Simulation summary

G₀W₀@r²SCAN gives TaOI2Br (C2/m, #12) (start: r²SCAN, carriers: electrons) a smallest principal electron effective mass (G₀W₀) of 5.04 m₀, a G0W0 electron effective mass along the heaviest direction of 9.85 m₀, an assured electron density-of-states effective mass (G0W0) of 5.82 m₀, a Nv*K* (electrons, G_0W_0) of 1.1 and an assured electron complexity factor (G0W0) of 1.1.

G₀W₀@r²SCAN gives MgGa2SiAs4 (I-42m, #121) (start: r²SCAN, carriers: electrons) a smallest principal electron effective mass (G₀W₀) of 0.13 m₀, a G0W0 electron effective mass along the heaviest direction of 0.20 m₀, an assured electron density-of-states effective mass (G0W0) of 0.13 m₀, a Nv*K* (electrons, G_0W_0) of 1.1 and an assured electron complexity factor (G0W0) of 0.9.